Simulation summary

ReAu2Cl6 [R-3]
functional: LDA
remark: not the ground state; doubtful; without LO-TO splitting
top zone-centre optical mode: 359 1/cm

SnSrTiZrO6 [F-43m]
functional: PBEsol
remark: without LO-TO splitting
top zone-centre optical mode: 840 1/cm

ScGa3Al2As6 [P3m1]
functional: PET-MAD-S 1.6+D3(BJ) (machine-learned potential)
remark: without LO-TO splitting
top zone-centre optical mode: 378 1/cm

CoTiAl2 [R3m]
functional: EAM (force field)
remark: doubtful: it relaxed to a cell whose proportions differ from the given one's by over 8%; without LO-TO splitting
top zone-centre optical mode: 306 1/cm

LiBiO3 [R-3]
functional: PBEsol
remark: without LO-TO splitting
top zone-centre optical mode: 542 1/cm

SnFCl [P4/nmm]
functional: r2SCAN
remark: without LO-TO splitting
top zone-centre optical mode: 290 1/cm

Ca2H3PO6 [P-62m]
functional: SevenNet-0 (machine-learned potential)
remark: without LO-TO splitting
top zone-centre optical mode: 3812 1/cm

NaLaZr2O6 [Amm2]
functional: SevenNet-0 (machine-learned potential)
remark: without LO-TO splitting
top zone-centre optical mode: 743 1/cm

In2AlAsSb2 [Imm2], (001) in-plane biaxial strain of -4.5%
functional: PBE
remark: without LO-TO splitting
top zone-centre optical mode: 328 1/cm

Hg6TeS2Se3 [Cm]
functional: PET-OMAD-S (machine-learned potential)
remark: without LO-TO splitting
top zone-centre optical mode: 290 1/cm

scandium aluminate [R3c]
functional: PBE
remark: without LO-TO splitting
top zone-centre optical mode: 680 1/cm

PtPdSi [F-43m]
functional: PET-MAD-S 1.6 (machine-learned potential)
remark: without LO-TO splitting
top zone-centre optical mode: 312 1/cm

LiPbSi [P63/mmc], constrained to the LiPbGe lattice
functional: LDA
remark: without LO-TO splitting
top zone-centre optical mode: 299 1/cm

SrMgFeH6 [F-43m]
functional: MACE-MPA-0+D3(BJ) (machine-learned potential)
remark: without LO-TO splitting
top zone-centre optical mode: 1871 1/cm

LiCdAuSn [F-43m]
functional: PBEsol
remark: without LO-TO splitting
top zone-centre optical mode: 257 1/cm

GeSnO3 [Amm2]
functional: PBEsol
remark: without LO-TO splitting
top zone-centre optical mode: 707 1/cm